Simulation summary

r²SCAN predicts that LaCuZn (P6̄m2, No. 187) has a width of hyperbolic range of 0.00 eV and a mean interband ε2 from 800 to 2500 nm of 47.
r²SCAN+U predicts that Rb₂NpCl₄F₂ (C2/m, No. 12) has an energy above hull of 13 meV/atom and a density of 3.97 g/cm³.